Computed values

Task: estimate the SevenNet-0+D3(BJ) (machine-learned potential) result for In substituting for Al (site 4 of 5) in GaAl5As6 (P3m1) (1 in 15).
Answer: substitutional energy 0.5 eV

Q: What does DFT-PBEsol give for the In$_{\mathrm{Zn}}$ defect (site 4 of 4) in rhombohedral Zn$_3$S$_2$Se (R3) (1 in 12)?
A: The substitutional energy is 1.5 eV.